Calculated properties

| crystal | symmetry | system | method | remark | substitution energy [eV] |
|---|---|---|---|---|---|
| As2Ga6P3Sb | #8 | S-for-As substitution (site 2 of 2), 1 of 6 replaced | r2SCAN+D3(BJ) | doubtful | 0.20 |